LiBaN (Pnma) / HSE12 / calculated smallest direct gap: 1.585 eV
MgPbF6 (Fm-3m) / DD-RSH-CAM / calculated smallest direct gap: 9.735 eV
TiMnIrSn (F-43m) / HSE06 / calculated smallest direct gap: 1.821 eV
Tl2PdHgBr6 (C2/m) / r2SCAN+SOC / calculated smallest direct gap: 1.506 eV